Calculated properties

r2SCAN meta-GGA run on SrPdZn (space group Pnma) finished: formation energy = -0.57 eV atom⁻¹
r2SCAN meta-GGA run on Mg₃Pd₂AgH₃ (space group Pmmm) finished: formation energy = -0.33 eV atom⁻¹
r2SCAN meta-GGA run on KIr₂Ge₂ (space group I4/mmm) finished: formation energy = -0.35 eV atom⁻¹
r2SCAN+rVV10 run on Na2HgS2 (space group Pnnm) finished: formation energy = -0.90 eV atom⁻¹
r2SCAN meta-GGA run on Li4(BH4)(NH2)3 (space group I213) finished: formation energy = -0.51 eV atom⁻¹
rev-vdW-DF2 run on CaSnGe₄Te₆ (space group Cm) finished: formation energy = -0.36 eV atom⁻¹
r2SCAN+rVV10 run on Cs₂NbO₃Cl (space group P4mm) finished: formation energy = -2.60 eV atom⁻¹
r2SCAN+rVV10 run on CdSn2Br6 (space group C2/m) finished: formation energy = -0.90 eV atom⁻¹
r2SCAN+rVV10 run on SrSnSe2 (space group P21/m) finished: formation energy = -1.39 eV atom⁻¹
r2SCAN+rVV10 run on NaF (space group Cmcm) finished: formation energy = -2.94 eV atom⁻¹ [experiment: NaF (rocksalt, Fm-3m): formation enthalpy = -576.5 kJ/mol (298 K)]
r2SCAN meta-GGA run on ThIr2B2C (space group I4/mmm) finished: formation energy = -0.74 eV atom⁻¹
r2SCAN meta-GGA run on Cs3LiAg2Te3 (space group P3m1) finished: formation energy = -0.93 eV atom⁻¹
r2SCAN+rVV10 run on Rb2KBiBr6 (space group Fm-3m) finished: formation energy = -1.49 eV atom⁻¹
optB86b-vdW run on AgTiOF₃ (space group Pc) finished: formation energy = -2.64 eV atom⁻¹
r2SCAN+rVV10 run on GeWO₄ (space group P2/c) finished: formation energy = -1.89 eV atom⁻¹
r2SCAN+rVV10 run on B2 LiCl finished: formation energy = -1.82 eV atom⁻¹ [experiment: LiCl (cubic, Fm-3m): formation enthalpy = -408.8 kJ/mol (298 K)]
r2SCAN+rVV10 run on HgPt₃S₄ (space group P2₁/c) finished: formation energy = -0.43 eV atom⁻¹
r2SCAN+rVV10 run on BaPdS₂ (space group Cmcm) finished: formation energy = -1.44 eV atom⁻¹
r2SCAN+rVV10 run on Mg₂ZnTe (space group Fm3̄m) finished: formation energy = -0.01 eV atom⁻¹
r2SCAN+rVV10 run on ZrO(C₄O₄) (space group Pm) finished: formation energy = -1.39 eV atom⁻¹
r2SCAN+rVV10 run on Rb2TiOCl4 (space group P4mm) finished: formation energy = -2.40 eV atom⁻¹
r2SCAN meta-GGA run on Na₃NbO₄ (space group C2/m) finished: formation energy = -2.44 eV atom⁻¹
r2SCAN+rVV10 run on Bi₂O₂ICl (space group P4mm) finished: formation energy = -1.29 eV atom⁻¹
r2SCAN meta-GGA run on SrMg₃Tl (space group P4/nmm) finished: formation energy = -0.24 eV atom⁻¹